InGaZnO$_{4}$ (space group P2/m, monoclinic), pair made of substitutional W on the In site and substitutional N on the O site, Ga and Zn ordered in rows, charge +1, spin 1/2, on the In site with 6 O at a mean 2.19 Å and the O site with 1 Ga and 3 In at a mean 2.15 Å, about Cs symmetry, nucleus: W with 1 N at 1.80 Å and 5 O at 2.02 to 2.33 Å, part of the defect and with the most spin | DD-PBE0 on HSE06 geometries (remark: sensitive to the k-mesh) | Voronoi spin population of the atom: 0.786 electrons
3C-SiC (space group F-43m), W on Si's site, 3C polytype, charge +1, spin 1/2, about D2d symmetry, nucleus: W with 4 C at 1.99 Å, part of the defect and with the most spin | r2SCAN on HSE06 geometries | Voronoi spin population of the atom: 0.689 electrons
diamond cubic Si, pair made of substitutional In and substitutional Au, charge +1, spin 1/2, about Cs symmetry, nucleus: Si with 4 Si at 2.35 to 2.36 Å, 3.73 Å from the atom with the most spin, mean of 2 alike | r2SCAN on HSE06 geometries | Voronoi spin population of the atom: 0.027 electrons
wurtzite AlN (space group P63mc), Au on Al's site, charge +2, spin 1, about C3v symmetry, nucleus: Al with 4 N at 1.86 to 1.92 Å, 1.92 Å from the atom with the most spin, mean of 3 alike | HSE06 hybrid DFT | Voronoi spin population of the atom: -0.001 electrons | atomic s spin population ρ$_{s}$ (PAW sphere): -0.001 electrons | local p-channel spin population (PAW-sphere projection): -0.003 electrons | d-orbital spin population in the atom's PAW sphere: 0.002 electrons
hexagonal La$_{2}$O$_{3}$, substitutional Y on the La site, charge -1, spin 1/2, about Cs symmetry, nucleus: La with 7 O at 2.31 to 2.76 Å, 3.95 Å from the atom with the most spin, mean of 2 alike | DD-PBE0 on HSE06 geometries (remark: the defect's images may have set the spin's place) | Voronoi spin population of the atom: 0.006 electrons
monoclinic HfO$_{2}$ (space group P2$_{1}$/c, monoclinic), substitutional Tc on the Hf site, charge +1, spin 1, about C1 symmetry, nucleus: Hf with 7 O at 2.03 to 2.24 Å, 3.41 Å from the atom with the most spin | DD-PBE0 on HSE06 geometries | Voronoi spin population of the atom: 0.004 electrons
α-quartz SiO2 (space group P3221), Zr on Si's site next to Zr on Si's site, charge -1, spin 1/2, about C1 symmetry, nucleus: Zr with 4 O at 1.93 to 1.97 Å, part of the defect, 3.06 Å from the atom with the most spin | HSE06 hybrid DFT (remark: a lower, rearranged state exists) | Voronoi spin population of the atom: 0.260 electrons | atomic s spin population ρ$_{s}$ (PAW sphere): 0.027 electrons | local p-channel spin population (PAW-sphere projection): 0.008 electrons | d-orbital spin population in the atom's PAW sphere: 0.117 electrons | N$_{f}$↑ − N$_{f}$↓ in the atom's PAW sphere: 0.002 electrons
wurtzite GaN, substitutional Ir on the Ga site, charge -1, spin 3/2, about C3v symmetry, nucleus: Ga with 4 N at 1.93 to 1.95 Å, 6.38 Å from the atom with the most spin, mean of 6 alike | HSE06 hybrid DFT | Voronoi spin population of the atom: 0.001 electrons
wurtzite ZnO, substitutional Os on the Zn site, charge +1, spin 3/2, about Cs symmetry, nucleus: Os with 5 O at 1.96 to 2.25 Å, part of the defect and with the most spin | PBEsol on HSE06 geometries (remark: the ground state is unsure) | Voronoi spin population of the atom: 1.961 electrons
zinc-blende InP (space group F$\bar{4}$3m, cubic), substitutional Ge on the P site, charge 0, spin 1/2, about C1 symmetry, nucleus: Ge with 4 In at 2.57 to 2.70 Å, part of the defect and with the most spin | DD-PBE0 on HSE06 geometries (remark: sensitive to the k-mesh) | Voronoi spin population of the atom: 0.267 electrons
monoclinic ZrO2 (space group P21/c), Cr on Zr's site, charge -2, spin 2, about C1 symmetry, nucleus: Zr with 7 O at 2.05 to 2.32 Å, 3.52 Å from the atom with the most spin | PBEsol on HSE06 geometries | Voronoi spin population of the atom: 0.014 electrons
beta-Si$_{3}$N$_{4}$, substitutional Hg on the Si site, charge 0, spin 1, about Cs symmetry, nucleus: Si with 4 N at 1.72 to 1.73 Å, 1.73 Å from the atom with the most spin | DD-PBE0 on HSE06 geometries | Voronoi spin population of the atom: 0.000 electrons
zinc-blende GaP, substitutional Cr on the Ga site, charge 0, spin 3/2, about C3v symmetry, nucleus: P with 3 Ga at 2.35 to 2.38 Å and 1 Cr at 2.36 Å, 2.36 Å from the atom with the most spin, mean of 3 alike | DD-PBE0 on HSE06 geometries | Voronoi spin population of the atom: -0.083 electrons
corundum (Al$_{2}$O$_{3}$), Ta interstitial, charge -1, spin 1, about C1 symmetry, nucleus: Ta with 5 O at 2.14 to 2.23 Å and 2 Al at 2.34 Å, part of the defect and with the most spin | r2SCAN on HSE06 geometries (remark: this charge is never the stable one; the ground state is unsure) | Voronoi spin population of the atom: 1.214 electrons
HfZrO4 (space group Pc), F on O's site next to W on Hf's site, polar orthorhombic phase, Hf and Zr in alternate (001) planes, charge 0, spin 3/2, on the O site with 2 Hf and 1 Zr at a mean 2.11 Å, about C1 symmetry, nucleus: F with 1 W at 2.20 Å, 1 Zr at 2.28 Å, 1 Hf at 2.32 Å and 1 O at 2.52 Å, part of the defect, 2.2 Å from the atom with the most spin | PBEsol on HSE06 geometries | Voronoi spin population of the atom: 0.078 electrons
C (space group Fd-3m), Ir on C's site, charge 0, spin 1/2, about C3v symmetry, nucleus: Ir with 12 C at 1.84 to 2.58 Å, part of the defect and with the most spin | r2SCAN on HSE06 geometries | Voronoi spin population of the atom: 0.278 electrons
cassiterite (SnO$_{2}$), substitutional Hg on the Sn site, charge -1, spin 1/2, about C2h symmetry, nucleus: Sn with 6 O at 2.05 to 2.07 Å, 6.73 Å from the atom with the most spin, mean of 2 alike | DD-PBE0 on HSE06 geometries | Voronoi spin population of the atom: 0.001 electrons
zinc-blende GaAs, pair made of the H interstitial and substitutional Mg on the Ga site, charge -1, spin 1/2, about Cs symmetry, nucleus: Ga with 4 As at 2.44 to 2.46 Å, 7.95 Å from the atom with the most spin | DD-PBE0 on HSE06 geometries (remark: this charge is never the stable one; not fully relaxed) | Voronoi spin population of the atom: 0.031 electrons
Si2N2O (space group Cmc21), B on Si's site next to F on O's site, charge -1, spin 1/2, about C1 symmetry, nucleus: Si with 1 F at 1.69 Å and 3 N at 1.79 to 1.91 Å, with the most spin | r2SCAN on HSE06 geometries (remark: this charge is never the stable one) | Voronoi spin population of the atom: 0.546 electrons
antiferrodistortive SrTiO$_{3}$, substitutional Mn on the Ti site, charge -1, spin 2, about C1 symmetry, nucleus: Mn with 6 O at 1.92 to 2.10 Å, part of the defect and with the most spin | HSE06 hybrid DFT (remark: some of the distortion may be the host's own) | Voronoi spin population of the atom: 3.694 electrons | atomic s spin population ρ$_{s}$ (PAW sphere): 0.020 electrons | local p-channel spin population (PAW-sphere projection): 0.026 electrons | d-orbital spin population in the atom's PAW sphere: 3.644 electrons
Ge-I, Mn interstitial, at the measured lattice, charge +1, spin 2, about C3v symmetry, nucleus: Ge with 4 Ge at 2.43 to 2.44 Å, 5.02 Å from the atom with the most spin, mean of 3 alike | DD-PBE0 on HSE06 geometries | Voronoi spin population of the atom: 0.015 electrons
C-type Y$_{2}$O$_{3}$, pair made of substitutional N on the O site and substitutional Hf on the Y site, charge -1, spin 1/2, on the Y site with 6 O at a mean 2.28 Å, about C1 symmetry, nucleus: Y with 6 O at 2.24 to 2.38 Å, 3.81 Å from the atom with the most spin | HSE06 hybrid DFT | Voronoi spin population of the atom: 0.128 electrons | atomic s spin population ρ$_{s}$ (PAW sphere): 0.005 electrons | local p-channel spin population (PAW-sphere projection): 0.019 electrons | d-orbital spin population in the atom's PAW sphere: 0.059 electrons | N$_{f}$↑ − N$_{f}$↓ in the atom's PAW sphere: 0.004 electrons
zinc-blende SiGe, substitutional Ni on the Si site, an ordered alloy, charge -2, spin 1, about C3v symmetry, nucleus: Si with 4 Ge at 2.38 to 2.41 Å, 4.02 Å from the atom with the most spin, mean of 3 alike | PBEsol on HSE06 geometries (remark: not a gapped ground state in this method) | Voronoi spin population of the atom: 0.025 electrons